formula, case, functional, remark, log₁₀ of the upper-bound high-pressure-limit rate coefficient in s⁻¹ at 200 °C, log₁₀ of the upper-bound high-pressure-limit rate coefficient in s⁻¹ at 300 °C, log₁₀ of the upper-bound high-pressure-limit rate coefficient in s⁻¹ at 400 °C
gas-phase reaction Ir(allyl)(CO)2 → Ir(allyl)(CO) + CO, -, a collision-limit estimate on ωB97M(2)//PBE0-D3(BJ), not checked against measurements, -9.1, -4.3, -1.0
gas-phase reaction GeH3(NCO) → GeH3 + NCO, -, a collision-limit estimate on ωB97M(2)//PBE0-D3(BJ), not checked against measurements, -28.0, -20.1, -14.5
the gas-phase reaction Co(OAc)2 → Co(OAc) + OAc, -, a collision-limit estimate on ωB97M-V//PBE0-D3(BJ), not checked against measurements, -33.4, -24.2, -17.7
gas-phase reaction VCl3(OtBu) → VCl3 + OtBu, -, a collision-limit estimate on ωB97M-V//PBE0-D3(BJ), "not checked against measurements; unsure, as CCSD(T) disagrees", -15.2, -9.2, -5.0
gas-phase reaction Ga(nPr)Cl2 → GaCl2 + nPr, -, a collision-limit estimate on r²SCAN-D4//PBE0-D3(BJ), not checked against measurements, -11.0, -5.6, -1.9
the gas-phase reaction MoF5(SMe) → MoF5 + SMe, -, a collision-limit estimate on CCSD(T)//PBE0-D3(BJ), not checked against measurements, 4.6, 7.2, 8.9
the gas-phase reaction InBr3(NH2Me) → InBr3 + MeNH2, -, a collision-limit estimate on r²SCAN-D4//PBE0-D3(BJ), not checked against measurements, 3.9, 6.4, 8.1
gas-phase reaction InMe(NH2)2 → In(NH2)2 + Me, -, a collision-limit estimate on PBE0-D3(BJ), not checked against measurements, -10.7, -5.7, -2.3
gas-phase reaction Zr(CF3)(OMe)3 → Zr(CF3)(OMe)2 + OMe, -, a collision-limit estimate on ωB97M(2)//PBE0-D3(BJ), "not checked against measurements; a species has a lower, rearranged form", -33.7, -24.3, -17.8
gas-phase reaction Pd(nacnac)2 → Pd(nacnac) + nacnac, "nacnac: N,N'-dimethyl-2,4-pentanediiminato", a collision-limit estimate on PBE0-D3(BJ), not checked against measurements, -9.2, -3.5, 0.4
gas-phase reaction Cu(hfac)(PEt3) → Cu(hfac) + PEt3, hfac: hexafluoroacetylacetonato, a collision-limit estimate on ωB97M-V//PBE0-D3(BJ), not checked against measurements, -3.3, 0.6, 3.3
gas-phase reaction SiH2Br2 → SiH2Br + Br, -, a collision-limit estimate on r²SCAN-D4//PBE0-D3(BJ), not checked against measurements, -24.2, -17.1, -12.0
gas-phase reaction VOI3 → VOI2 + I, -, a collision-limit estimate on ωB97M-V//PBE0-D3(BJ), "not checked against measurements; unsure, as CCSD(T) disagrees", 1.3, 4.1, 6.0
gas-phase reaction TiF(OMe)3 → Ti(OMe)3 + F, -, a collision-limit estimate on ωB97M(2)//PBE0-D3(BJ), not checked against measurements, -43.0, -32.2, -24.5
gas-phase reaction AlMe2F → AlMeF + Me, -, a collision-limit estimate on ωB97M-V//PBE0-D3(BJ), not checked against measurements, -21.8, -14.9, -10.1
gas-phase reaction Sn(dmp)2 → Sn(dmp) + dmp, dmp: 3-dimethylaminopropyl, a collision-limit estimate on ωB97M(2)//PBE0-D3(BJ), not checked against measurements, -8.4, -3.2, 0.5
gas-phase reaction TaF4(OtBu) → TaF4 + OtBu, -, a collision-limit estimate on ωB97M-V//PBE0-D3(BJ), not checked against measurements, -30.5, -21.7, -15.5
gas-phase reaction AlH2(OMe) → AlH(OMe) + H, -, a collision-limit estimate on CCSD(T)//PBE0-D3(BJ), not checked against measurements, -22.5, -15.7, -10.9
the gas-phase reaction MoCl4(NMe2) → MoCl3(NMe2) + Cl, -, a collision-limit estimate on CCSD(T)//PBE0-D3(BJ), not checked against measurements, -8.1, -3.8, -0.8
the gas-phase reaction BiH2I → BiH2 + I, -, a collision-limit estimate on ωB97M-V//PBE0-D3(BJ), not checked against measurements, -4.4, -0.9, 1.5
the gas-phase reaction WF3Cl3 → WF2Cl3 + F, -, a collision-limit estimate on ωB97M-V//PBE0-D3(BJ), not checked against measurements, -24.2, -16.9, -11.8
gas-phase reaction Ir(iPr-amd)(C2H4)2 → Ir(C2H4)2 + iPr-amd, "iPr-amd: N,N'-diisopropylacetamidinato", a collision-limit estimate on ωB97M(2)//PBE0-D3(BJ), not checked against measurements; far from the other functionals, -19.3, -12.2, -7.3
gas-phase reaction Ti(NEtMe)(OMe)3 → Ti(OMe)3 + NEtMe, -, a collision-limit estimate on ωB97M-V//PBE0-D3(BJ), "not checked against measurements; unsure, as CCSD(T) disagrees", -8.9, -3.6, 0.1
gas-phase reaction GaH3(NCMe) → GaH3 + MeCN, NCMe: acetonitrile, a collision-limit estimate on ωB97M(2)//PBE0-D3(BJ), not checked against measurements, 9.9, 11.0, 11.8